With r2SCAN+rVV10, we obtain for Cs2SnI6 (Fm-3m) (element: Cs) a lowest phonon frequency among zone-center optical and cell-doubling modes (dispersion-corrected r2SCAN) of 14 cm-1.